Calculated properties

## conversion of adsorbed CHCHCHCCH and adsorbed oxygen into adsorbed CHCCHCHC and adsorbed OH on Cu(111)
harmonic transition-state theory on rev-vdW-DF2 results
remark: this method missed its lab check on barriers
log10 of the forward rate coefficient in s⁻¹ per surface site at 200 °C, for unit coverages of the reactants: 3.9
log10 of the forward rate coefficient in s⁻¹ per surface site at 300 °C, for unit coverages of the reactants: 5.5
log10 of the forward rate coefficient in s⁻¹ per surface site at 400 °C, for unit coverages of the reactants: 6.6
log10 of the reverse rate constant in s⁻¹ at 300 °C, per site at unit coverages: 4.5

## reaction Ti(CH3)2Cp2* → Ti(CH2)(CH3)Cp2* + H* on N/Ti-terminated TiN(100)
harmonic transition-state theory on rev-vdW-DF2 results
remark: this method missed its lab check on barriers
log10 kf(200 °C) in s⁻¹: -0.2
log10 kf(300 °C) in s⁻¹: 1.8
log10 kf(400 °C) in s⁻¹: 3.2
log10 of the reverse rate constant in s⁻¹ at 300 °C, per site at unit coverages: 9.7
log10 of the reactive sticking coefficient at 300 °C: -8.2

## reaction AlH(CH₃)₂* → AlH(CH₃)* + CH₃* on Al/Rh-terminated RhAl(110) precovered with 3.0 PF₃ per nm², 1.01 nm² surface supercell
harmonic transition-state theory on RPBE//rev-vdW-DF2 results
remark: the layer rearranges into a higher form than its reference, and a lower one may exist
log10 kf(200 °C) in s⁻¹: 7.7
log10 kf(300 °C) in s⁻¹: 8.5
log10 kf(400 °C) in s⁻¹: 9.2
log10 γ (reaction probability per gas-phase collision with the surface, no blocking by the layer, 300 °C): -0.9

## the reaction cyclo[C(CH2CH)CHCHCHCH]* → cyclo[C(CH2C)CHCHCHCH]* + H* on Ir(100)
harmonic transition-state theory on rev-vdW-DF2 results
remark: this method missed its lab check on barriers
log10 kf(200 °C) in s⁻¹: 7.3
log10 kf(300 °C) in s⁻¹: 8.3
log10 kf(400 °C) in s⁻¹: 9.1
log10 of the reverse rate constant in s⁻¹ at 300 °C, per site at unit coverages: 6.0

## SiH₂I₂* → SiHI₂* + H* on Cl-precovered, Si-terminated CoSi₂(111) (9.0 Cl/nm²), 1.12 nm² surface supercell
harmonic transition-state theory on rev-vdW-DF2 results
remark: this method missed its lab check on clean surfaces' barriers; the surface itself rearranges; the layer rearranges into a higher form than its reference, and a lower one may exist; may include a further rebuilding of the surface
log10 kf(200 °C) in s⁻¹: -8.7
log10 kf(300 °C) in s⁻¹: -4.9
log10 kf(400 °C) in s⁻¹: -2.2
log10 of the reverse rate constant in s⁻¹ at 300 °C, per site at unit coverages: 5.7
log10 γ (reaction probability per gas-phase collision with the surface, no blocking by the layer, 300 °C): -18.8

## surface reaction CH₃C(C)CH₂_ads → CH₃C(C)CH_ads + H_ads on RuAl(110), Al/Ru termination
harmonic transition-state theory on r²SCAN+rVV10//rev-vdW-DF2 results
remark: the same calculation in rev-vdW-DF2 missed its lab check on barriers; the slab's lower magnetic state isn't used
log10 kf(200 °C) in s⁻¹: 8.2
log10 kf(300 °C) in s⁻¹: 9.0
log10 kf(400 °C) in s⁻¹: 9.5
log10 of the reverse rate constant in s⁻¹ at 300 °C, per site at unit coverages: 6.5

## reaction Pt(CH3)2(cod)* → Pt(cyclo[CH2CH2CHCHCH2CHCHCH])(CH3)2* + H* on Pt(111), cod: 1,5-cyclooctadiene
harmonic transition-state theory on optB88-vdW//rev-vdW-DF2 results
remark: the same calculation in rev-vdW-DF2 missed its lab check on barriers; it probably has a faster way to split
log10 kf(200 °C) in s⁻¹: 9.8
log10 kf(300 °C) in s⁻¹: 10.6
log10 kf(400 °C) in s⁻¹: 11.1
log10 of the reactive sticking coefficient at 300 °C: 0.0

## decomposition of SiHI₂* to SiI₂* and H* on the Sc/Si-terminated (010) surface of ScSi indexed with c < a < b
harmonic transition-state theory on optB88-vdW//rev-vdW-DF2 results
remark: the same calculation in rev-vdW-DF2 missed its lab check on barriers; only an estimate, as no saddle converged; a reactant or product has no intact minimum; further bonds break past the saddle
log10 kf(200 °C) in s⁻¹: 10.6
log10 kf(300 °C) in s⁻¹: 11.1
log10 kf(400 °C) in s⁻¹: 11.5

## the reaction Al(CH3)3Cl* + CoCl* → Al(CH3)2Cl* + Co(CH3)Cl* on Co(0001)
harmonic transition-state theory on RPBE//rev-vdW-DF2 results
remark: a bond is so stretched that an adsorbate may be little more than its pieces; the barrier may be far too high, as the path may not begin at the reactant's lowest pose; only an estimate, as no saddle converged; a reactant or product has no intact minimum
log10 of the forward rate coefficient in s⁻¹ per surface site at 200 °C, for unit coverages of the reactants: 4.5
log10 of the forward rate coefficient in s⁻¹ per surface site at 300 °C, for unit coverages of the reactants: 6.0
log10 of the forward rate coefficient in s⁻¹ per surface site at 400 °C, for unit coverages of the reactants: 7.0

## NbCl₅* → NbCl₄* + Cl* on I-precovered, Si-terminated NbSi₂(10-12) (5.2 I/nm²), 1.53 nm² surface supercell
harmonic transition-state theory on rev-vdW-DF2 results
remark: this method missed its lab check on clean surfaces' barriers; only an estimate, as no saddle converged; may be too fast, as any rise to the separated fragments isn't counted
log10 kf(200 °C) in s⁻¹: 8.9
log10 kf(300 °C) in s⁻¹: 9.3
log10 kf(400 °C) in s⁻¹: 9.7

## the reaction Rh(EtCp)(chd)* → Rh(cyclo[CH2CHCHCHCHCH])(EtCp)* + H* on Rh(111) precovered with 1.3 (EtCp) per nm², 1.57 nm² cell, chd: 1,3-cyclohexadiene
harmonic transition-state theory on rev-vdW-DF2 results
remark: this method missed its lab check on clean surfaces' barriers; may be too fast, as any rise to the separated fragments isn't counted
log10 kf(200 °C) in s⁻¹: 6.1
log10 kf(300 °C) in s⁻¹: 7.3
log10 kf(400 °C) in s⁻¹: 8.1

## the reaction cyclo[CH(SiI3)CHCHCHCH]* → (Cp)* + SiI3* on Si-terminated hexagonal MoSi2(10-11)
harmonic transition-state theory on optB88-vdW//rev-vdW-DF2 results
remark: the same calculation in rev-vdW-DF2 missed its lab check on barriers
log10 kf(200 °C) in s⁻¹: 1.8
log10 kf(300 °C) in s⁻¹: 3.9
log10 kf(400 °C) in s⁻¹: 5.4
log10 of the reactive sticking coefficient at 300 °C: -1.4